* antiperovskite Ba3SnO [Pm-3m]: r²SCAN+rVV10 elastic shear modulus 29 GPa, elastic modulus 71 GPa
* BeGaBO4 [I2_12_12_1, no. 24]: r²SCAN elastic shear modulus 101 GPa, elastic modulus 261 GPa